Simulation summary

Ti6C3O2 (space group C2/m, No. 12), (1 3 1) facet by RPBE -> ΔE_ads(CO) at the RPBE level -2.36 eV
TaFeSi2 (space group Immm, No. 71), (0 0 1) facet by RPBE -> ΔE_ads(CO) at the RPBE level -2.183 eV
Bi2GaSe4 (space group R-3m, No. 166), (0001) facet by RPBE -> ΔE_ads(CO) at the RPBE level -0.01 eV
CaIrO3 (space group Pnma), (010) surface by RPBE -> ΔE_ads(CO) at the RPBE level -1.727 eV
Ru3Si (space group P4/mmm), (102) surface by RPBE -> ΔE_ads(CO) at the RPBE level -1.76 eV
MoBe12 (space group I4/mmm, No. 139), (1 0 1) facet by RPBE -> ΔE_ads(CO) at the RPBE level -1.81 eV
Gd2RuCd (space group Fm-3m, No. 225), (1 1 0) facet, slab: large by RPBE -> ΔE_ads(CO) at the RPBE level -1.91 eV
In4PbBi4 (space group I4/m, No. 87), (3 0 1) facet by RPBE (remark: relaxed again to a volume 8% larger than its try's) -> ΔE_ads(CO) at the RPBE level 0.00 eV
VB3 (space group C2/m, No. 12), (1 1 1) facet by RPBE -> ΔE_ads(CO) at the RPBE level -0.996 eV
PtTl (space group P6/mmm), (0001) surface by RPBE (remark: relaxed again to a volume 8% larger than its try's) -> ΔE_ads(CO) at the RPBE level -0.82 eV, ΔE_ads(COOH) at the RPBE level 0.28 eV, E_ads(CO) − E_ads(COOH) (RPBE) -1.09 eV
Y2Ir2O7 (space group Fd-3m), (111) surface by RPBE -> ΔE_ads(CO) at the RPBE level -2.219 eV
WRu3Si2 (space group P4/mmm, No. 123), (1 1 0) facet by RPBE -> ΔE_ads(CO) at the RPBE level -1.54 eV
BaCaNi (space group P21/m), (010) surface by RPBE -> ΔE_ads(CO) at the RPBE level -1.88 eV
Pd6SnSb (space group P4/mmm, No. 123), (2 0 1) facet by RPBE -> ΔE_ads(CO) at the RPBE level -1.14 eV
Ti6IrZn (space group Pm-3), (100) surface, slab: large by RPBE -> ΔE_ads(CO) at the RPBE level -2.55 eV
orthorhombic dinickel germanide, (0 1 0) facet, slab: large by RPBE -> ΔE_ads(CO) at the RPBE level -1.39 eV
HfMoAl (space group Cmcm, No. 63), (0 0 1) facet, slab: large by RPBE -> ΔE_ads(CO) at the RPBE level -1.763 eV
Ga2BiTe (space group P-3m1, No. 164), (0001) facet by RPBE -> ΔE_ads(CO) at the RPBE level -0.01 eV
CoAuSn2 (space group P-3m1, No. 164), (10-10) facet by RPBE -> ΔE_ads(CO) at the RPBE level -1.15 eV, ΔE_ads(COOH) at the RPBE level -0.14 eV, E_ads(CO) − E_ads(COOH) (RPBE) -1.00 eV
MoB (space group I41/amd), (100) surface, slab: large by RPBE -> ΔE_ads(CO) at the RPBE level -2.08 eV
Zr2RhCu (space group Fm-3m), (110) surface by RPBE -> ΔE_ads(CO) at the RPBE level -1.91 eV
LaRuSi3 (space group I4mm, No. 107), (1 1 0) facet by RPBE -> ΔE_ads(CO) at the RPBE level -1.77 eV
Hf2GaC (space group P63/mmc, No. 194), (0001) facet, slab: large by RPBE -> ΔE_ads(CO) at the RPBE level -2.50 eV
NbMoNi6 (space group Pmm2), (001) surface by RPBE -> ΔE_ads(CO) at the RPBE level -1.50 eV